Calculated properties

Task: estimate the GW (G0W0 from HSE06) result for Bi substituting for Ba (10-fold site) in Ba3SiO5 [I4/mcm] (1 in 12).
Answer: theoretical largest gap near EF 2.800 eV and theoretical HOMO-LUMO energy gap ΔEHL 2.800 eV

Q: What does r²SCAN-L give for an atomically thin sheet of Hf2S3Te [C2/m, #12] (4-layer-thick film)?
A: The CBM depth below vacuum is 4.89 eV.

Task: estimate the PBEsol result for Ti6C3N2(110) surface [C2/m, #12] (8.7 Å thick film).
Answer: surface energy per unit area 3.00 J/m²

Q: What does r²SCAN+D3(BJ) give for GaAs(100) surface [P42/mnm, #136] (10.4 Å thick film)?
A: The theoretical lowest direct bandgap is 1.362 eV.
In the lab, bulk GaAs (sphalerite, F-43m) shows a band gap of 1.42 eV (298 K).